Computed values

formula, symmetry, case, method, "near-Fermi-level density of states (DOS, window half-width ≈ 0.4 eV) [states/eV per atom]"
Zr2Ti2GeSi, P4mm, "neutral Ti-on-Zr antisite (next to 1 Ge and 4 Si), 24-atom cell", MGGAC, 0.760